Within DFT-PBEsol, the (110) surface of PdAsO4 (space group I41md) (9.2 Å film) is found to have a surface energy γ of 0.39 J/m^2.
PdMoTiZr (space group F4̄3m) was studied in DFT-r2SCAN, where its lattice parameter a equals 6.463 Å.
Within DFT-HSE06, the (101̄0) surface plane of Pt₂Ca (space group P6₃/mmc) (film thickness 4.6 Å) (remark: doubtful: it includes the strain energy of another functional's geometry) is found to have a surface energy γ of 1.31 J/m^2.
The (0 0 1) surface plane of Cu₂Pt (space group I4₁/amd) (film thickness 11.1 Å) was studied in DFT-HSE06, where its calculated energy band gap equals 0.00 eV.
Within DFT-r2SCAN, SnAl₄GeTe₂ (space group I4̄) is found to have a shear sound speed (polycrystalline) of 2.690 km s⁻¹ and a θ_D from the mean sound velocity of 291.3 K.
A neutral Al-site vacancy (site 2 of 3) in Al₈NiY₂ (space group P4/mmm) (33-atom cell, μ_i = μ_i(pure element)) was studied in DFT-PBEsol, where its energy of formation equals 1.63 eV.
Within DFT (LDA), the (112̄0) surface plane of ZnNiLa₂O₆ (space group R3̄) (film thickness 11.0 Å) (remark: doubtful: it includes the strain energy of another functional's geometry) is found to have a surface energy γ of 1.43 J/m^2.
Within EAM (force field), the (010) surface of Au7Ag5 (space group C2/m) (8.6 Å film) is found to have a surface energy γ of 1.23 J/m^2.
Within SevenNet-l3i5 (machine-learned potential), the (1 0 0) surface plane of IrLaGeN (space group P4/nmm) (film thickness 12.1 Å) is found to have a surface energy γ of 0.97 J/m^2.
Within r2SCAN+rVV10, the (1 0 0) surface plane of Ru₂Cr (space group Pnma) (film thickness 10.3 Å) is found to have an electronic DOS in a window of about ±0.2 eV centered on the Fermi energy of 0.983 states/eV per atom.
Within DFT-HSE06, Pb₅Sn₃Ru (space group Amm2) is found to have a volume per atom of 27.2 Å^3/atom.
Within DFT (LDA), a Bi dopant on a Te site (next to 3 Mn and 1 Pd) in PdMnTe₂ (space group R3m) (1 out of 14) is found to have an electronic DOS in a window of about ±0.4 eV centered on the Fermi energy of 0.529 states/eV per atom, a degree of spin polarisation around E_F of 19.93 %, a total spin magnetic moment of the cell of 24.16 μB and a largest single-site spin moment (m_max) of 3.800 μB.